Simulation summary

Crystal; Symmetry; System; Method; Result
Sb2S3; R-3m; -1% biaxial strain in the (0001) plane; rVV10; "strain-induced change in total energy 1.627 meV per atom; avg. in-plane stress (+ = tension) -1.046 GPa"
Ti2TaNbRu4; P4/mmm; +2% uniaxial strain along [110]; PET-OMAD-S (machine-learned potential); "strain-induced change in total energy 2.467 meV per atom; applied uniaxial stress (σ > 0 for tension) 2.654 GPa"
In3Al4P3As4; R3m; +1.6% biaxial strain in the (0001) plane; GFN1-xTB (tight binding); "strain-induced change in total energy 3.914 meV per atom; avg. in-plane stress (+ = tension) 1.647 GPa"
HfSn2SiO8; Cmm2, orthorhombic; uniaxial [010] strain of -0.75%; SevenNet-l3i5+D3(BJ) (machine-learned potential); "strain-induced change in total energy 0.884 meV per atom; applied uniaxial stress (σ > 0 for tension) -3.386 GPa"
ScInGa2O6; R3, rhombohedral; under biaxial strain of +1.5% in the (0001) plane, other dimensions fixed; SevenNet-0+D3(BJ) (machine-learned potential); "strain-induced change in total energy 6.923 meV per atom; avg. in-plane stress (+ = tension) 6.466 GPa"
Sr2TiSnO6; P4/mmm, tetragonal; sheared by +2.25% between the [001] and [100] axes; DFT-PBEsol; "strain-induced change in total energy 1.908 meV per atom; shear stress τ 2.158 GPa"
ordered In0.5Ga0.5As0.75Sb0.25; Pm, monoclinic; biaxial ε_∥ = +2%, (001) plane; DFT-PBEsol; "strain-induced change in total energy 7.324 meV per atom; avg. in-plane stress (+ = tension) 2.154 GPa"
GeSiO4; I-4; -3% uniaxial strain along [100], other dimensions held; MACE-MPA-0 (machine-learned potential); "strain-induced change in total energy 3.214 meV per atom; applied uniaxial stress (σ > 0 for tension) -2.068 GPa"
rock-salt lithium hydride; -; under biaxial strain of -3% in the (111) plane, other dimensions fixed; MACE-MPA-0+D3(BJ) (machine-learned potential); "strain-induced change in total energy 7.424 meV per atom; avg. in-plane stress (+ = tension) -5.607 GPa"
cubic zinc telluride; -; biaxial ε_∥ = +1.5%, (001) plane; MACE-MPA-0 (machine-learned potential); "strain-induced change in total energy 2.231 meV per atom; avg. in-plane stress (+ = tension) 0.789 GPa"
NaSbTe2; R-3m; +2.4% uniaxial strain along [0001]; CHGNet 0.3.0 (machine-learned potential); "strain-induced change in total energy 0.358 meV per atom; applied uniaxial stress (σ > 0 for tension) 0.158 GPa"
Pt3PdGeSi3; Pm, monoclinic; biaxial ε_∥ = +1%, (010) plane; PET-MAD-S 1.6 (machine-learned potential); "strain-induced change in total energy 1.563 meV per atom; avg. in-plane stress (+ = tension) 1.681 GPa"